Simulation summary

r2SCAN predicts that Pt8PTe7 in Cm has a net magnetic moment of 0.00 μB/atom.
r2SCAN gives Mn2GeO6 in P42/mnm a net magnetic moment of 0.00 μB/atom.
r2SCAN gives Pt3Ni5 in P3m1 (remark: the magnetic order is undecided) a net magnetic moment of 0.62 μB/atom.
r2SCAN predicts that RuCa3O in Pm-3m has a net magnetic moment of 0.07 μB/atom.
r2SCAN+rVV10 predicts that In2Ba2Se5 in Pna21 has a net magnetic moment of 0.00 μB/atom.
OFR2 gives NiP2 in Pnnm a net magnetic moment of 0.00 μB/atom.
r2SCAN predicts that Cu3Sn in P4/nmm has a net magnetic moment of 0.00 μB/atom.
r2SCAN gives KLaYPt6 in P-3m1 a net magnetic moment of 0.00 μB/atom.
r2SCAN+rVV10 predicts that Sc18CsTe21 in P-62m has a net magnetic moment of 0.00 μB/atom.
r2SCAN predicts that Ca2SrO3 in C2/m has a net magnetic moment of 0.00 μB/atom.
r2SCAN+rVV10 predicts that Ge2BrF3 in P212121 has a net magnetic moment of 0.00 μB/atom.
HSEsol predicts that RuCo14Sr8LiO32 in Pm (remark: the magnetic order is undecided) has a net magnetic moment of 0.05 μB/atom.
r2SCAN gives Sr4Ti3GeO12 in P4/mnc a net magnetic moment of 0.00 μB/atom.
r2SCAN gives PtMo2N in P63/mmc a net magnetic moment of 0.00 μB/atom.
r2SCAN+rVV10 predicts that MgTl2S2 in Ibam has a net magnetic moment of 0.00 μB/atom.
r2SCAN+D4 predicts that BN in P-3c1 has a net magnetic moment of 0.00 μB/atom.